{"formula": "tetragonal CsCd4N2As", "sg": "P4/mmm", "xc": "PET-MAD-S 1.6 (machine-learned potential)", "remark": "without LO-TO splitting", "ω_max(Γ) [1/cm]": 341}